Computed values

Calculations on a Ga atom (bonded to 4 O; 3.27 Å from the defect) at interstitial H (charge -1; as H on metal; nearest metals Ga at 1.6 Å, Zn at 2.5 Å, Zn at 3.0 Å, Zn at 3.1 Å and Zn at 3.2 Å) in amorphous Ga-Zn oxide (Ga:Zn = 2:1) with r²SCAN (remark: not checked against measurements; a learned potential made the glass; usually not the lowest form at this charge; without the cell's charged background, about 0.2 eV higher per unit of positive charge; with the core hole its sign may differ) yield an initial-state Ga 1s core-level binding energy shift relative to the Ga average in the defect-free film of 0.28 eV and an initial-state Ga 1s core-level shift (CLS) from the same atom's binding energy in the pristine structure of 0.21 eV.

With r²SCAN, we obtain for a Ga atom (bonded to 4 O; 2.90 Å from the defect) at an O vacancy holding one H (charge -1; as H on metal; the missing O was bonded to 1 In, 1 Ga and 1 Zn; nearest metals Ga at 1.7 Å, In at 2.0 Å, Zn at 2.2 Å, Ga at 3.2 Å and Ga at 3.7 Å) in In-Ga-Zn oxide (amorphous, 1:4:1 metal atomic ratio) (remark: not checked against measurements; a learned potential made the glass; metals trap two of the electrons, and in HSE06 such forms are almost never as stable as charge +1; without the cell's charged background, about 0.2 eV higher per unit of positive charge; with the core hole its sign may differ) an initial-state Ga 1s core-level binding energy shift relative to the Ga average in the defect-free film of -0.01 eV and an initial-state Ga 1s core-level shift (CLS) from the same atom's binding energy in the pristine structure of 0.25 eV.

With r²SCAN, we obtain for a Ga atom (bonded to 4 O; 2.43 Å from the defect) at interstitial H (charge +1; as a hydroxyl; nearest metals Ga at 2.4 Å, Ga at 2.5 Å, Ga at 2.9 Å, Ga at 3.0 Å and Ga at 3.0 Å) in amorphous Ga-Zn mixed oxide with a molar Ga-to-Zn ratio of 5:1 (remark: not checked against measurements; a learned potential made the glass; without the cell's charged background, about 0.2 eV higher per unit of positive charge; with the core hole its sign may differ) an initial-state Ga 1s core-level binding energy shift relative to the Ga average in the defect-free film of 0.05 eV and an initial-state Ga 1s core-level shift (CLS) from the same atom's binding energy in the pristine structure of 0.33 eV.

Calculations on a Ga atom (neighbours O at 1.87, 1.88 and 1.89 Å; H at 1.55 Å; nearest metal Zn at 2.80 Å; 1.55 Å from the defect) at an O vacancy holding one H (charge +1; as H on metal; the missing O was bonded to 1 In and 2 Ga; nearest metals Ga at 1.6 Å, Ga at 2.8 Å, In at 2.8 Å, In at 2.9 Å and Zn at 3.2 Å) in In-Ga-Zn oxide (amorphous, 1:2:1 metal atomic ratio) with r²SCAN (remark: not checked against measurements; a learned potential made the glass; without the cell's charged background, about 0.2 eV higher per unit of positive charge; with the core hole its sign may differ) yield an initial-state Ga 1s core-level binding energy shift relative to the Ga average in the defect-free film of 0.09 eV and an initial-state Ga 1s core-level shift (CLS) from the same atom's binding energy in the pristine structure of 0.17 eV.